First-principles data

| Compound | Symmetry | System | Method | Result |
|---|---|---|---|---|
| (100)-oriented ordered Mg₀.₅Zn₀.₅F₂ surface | #65 | 12.9 Å thick film | LDA | average nearest-neighbor distance 1.939 angstrom; separation of the film's two opposite outermost atomic planes 12.35 angstrom; shortest nearest-neighbor distance 1.876 angstrom |
| CdMoO₆Te | #113 | 2D slab, 2 layers thick | r2SCAN+D3(BJ) | average nearest-neighbor distance 1.860 angstrom; height difference Δz between the highest and lowest atoms 16.83 angstrom; average spacing between neighboring layers 9.051 angstrom |
| (010)-oriented MnP-type AsCr surface | - | 5.4 Å thick film | PBE | average nearest-neighbor distance 2.448 angstrom; separation of the film's two opposite outermost atomic planes 3.677 angstrom; shortest nearest-neighbor distance 2.447 angstrom |
| ordered GeSb₂S₁.₅Te₂.₅ | #6 | 2D slab, 2 layers thick | rev-vdW-DF2 | average nearest-neighbor distance 2.786 angstrom; height difference Δz between the highest and lowest atoms 25.24 angstrom; average spacing between neighboring layers 13.85 angstrom |